According to HISS, N_O in low-density a-InGaZnO₄ (5.53 g/cm³) (oxygen site, nearest neighbors in the defect-free cell: Ga 1.90 Å, Zn 2.02 Å, In 2.11 Å, Zn 2.12 Å) (remark: a learned potential made the glass; not checked against measurements, and a related check on crystals missed; one site in one model) has a transition level below conduction band (+1/-1) of 1.27 eV and a transition level above valence band (+1/-1) of 2.31 eV.